First-principles data

Ag3Fe(CN)6 (silver hexacyanoferrate(III)) in #162 by r2SCAN meta-GGA => formation energy from the elements 0.4 eV/atom